Calculated properties

Crystal, Space group, Method, Average second-order on-site IFC of Na atoms [N/m], Average second-order on-site IFC of Ho atoms [N/m], Average second-order on-site IFC of Se atoms [N/m]
NaHoSe2, R-3m, r2SCAN+rVV10, 32, 127, 96